First-principles data

formula & space group & method & volume per atom [Å³/atom] \\
\hline
triclinic RbPuSiSe4 & P-1, #2 & r2SCAN+rVV10 & 29.1 \\
monoclinic K$_{2}$Tl$_{2}$CrCl$_{6}$ & C2/m & r2SCAN+U+rVV10 & 30.0 \\
tetragonal Sr$_{2}$Pt$_{4}$InGe$_{3}$ & P$\bar{4}$m2 & r²SCAN & 20.5 \\
monoclinic RbTi$_{2}$Cl$_{7}$ & P2$_{1}$/m & r2SCAN+U+rVV10 & 25.4 \\
tetragonal CaScHfPt$_{2}$ & I$\bar{4}$m2 & r²SCAN & 22.5 \\
monoclinic La$_{3}$Zn$_{2}$As$_{6}$ & C2/m & r²SCAN & 23.3 \\
monoclinic Ba$_{2}$Ag$_{2}$CuZnF$_{14}$ & C2/c & r2SCAN+U & 13.7 \\
monoclinic Rb$_{2}$CaSn$_{2}$S$_{4}$ & C2/m & r2SCAN+rVV10 & 28.6 \\
Tl2MnSnF6 & R-3 & r2SCAN+U & 17.4 \\
monoclinic K$_{2}$LaPu$_{3}$O$_{12}$ & C2/m & r2SCAN+U & 16.7 \\
triclinic CsHg$_{2}$PuCl$_{8}$ & P$\bar{1}$ & r2SCAN+rVV10 & 30.5 \\
CaLa2NiPt8 & R-3m & r²SCAN & 18.7 \\